{"formula": "FePS", "sg": "No. 14", "case": "Co_{Fe} defect", "xc": "derived from HSE06, and from the study of a defect (r2SCAN, against HSE06's band edges)", "defect formation energy of the ionised donor at the conduction band edge [eV]": 0.65}
{"formula": "Ag3InGa2Se6", "sg": "I-4", "case": "Sn on In's site", "xc": "derived from HSE06, and from the study of a defect (r2SCAN+rVV10, against HSE06's band edges)", "defect formation energy of the ionised donor at the conduction band edge [eV]": 0.95}